DFT results

[rVV10] α′-Ag3In: lowest zone-centre optic mode frequency (negative when imaginary) = 84.94 cm-1
[PET-MAD-S 1.6 (machine-learned potential)] orthorhombic Co3NiSi8 (cobalt nickel silicide) (space group Cmmm, orthorhombic), (001) plane strained biaxially by -0.8%: average volume per atom = 12.4 A^3/atom
[DFT (PBEsol)] cubic lanthanum hexaboride (LaB6) (space group Pm-3m, cubic): electronic density of states near the Fermi level (within about 0.2 eV) = 0.128 states/eV per atom
[DFT (PBEsol)] orthorhombic MgCdSn2O6 (magnesium cadmium tin oxide) (space group Pmn2_1, orthorhombic): average volume per atom = 11.6 A^3/atom
[r2SCAN+D4] wurtzite aluminum nitride, at 6 GPa: ε(0) = 7.9; vs expt.: AlN (P63mc) at ambient pressure: static permittivity 8.8 (at 10 GHz)
[r2SCAN meta-GGA] cubic Fe7Co intermetallic (space group Im-3m, cubic), (001) plane strained biaxially by -2%: electronic density of states near the Fermi level (within about 0.2 eV) = 0.610 states/eV per atom, DOS spin polarization near EF = -59.70 %, largest atomic spin magnetic moment = 2.720 Bohr magnetons, E(ε) − E(0) = 5.808 meV/atom, average of the two in-plane principal stresses (tension taken as positive) = -4.181 GPa
[CHGNet 0.3.0 (machine-learned potential)] tetragonal HfCo2Si (hafnium cobalt silicide) (space group P4/mmm, tetragonal), uniaxial strain ∥ [110]: -0.5% (remark: doubtful: it relaxed to a cell whose proportions differ from the given one's by over 8%): E(ε) − E(0) = 0.140 meV/atom, tension-positive uniaxial stress = -0.605 GPa
[DFT (PBEsol)] cubic LiLu2Pt intermetallic (space group Fm-3m, cubic), uniaxial strain ∥ [001]: +0.8%: average volume per atom = 19.7 A^3/atom
[DFT (PBEsol)] bismuth telluride (Bi2Te3), sheet: in-plane ⟨Y2D⟩ = 50.54 N/m
[DFT (PBEsol)] cadmoselite (cadmium selenide): electron effective mass = 0.05 m₀; vs expt.: electron mass 0.13 m_e (mean value)
[PET-MAD-S 1.6 (machine-learned potential)] orthorhombic In2GaNAs2 (space group Imm2, orthorhombic): average volume per atom = 21.7 A^3/atom
[DFT (PBE)] orthorhombic LiZr2NiIn intermetallic (space group Cmmm, orthorhombic), (001) plane strained biaxially by +0.5%: average volume per atom = 18.6 A^3/atom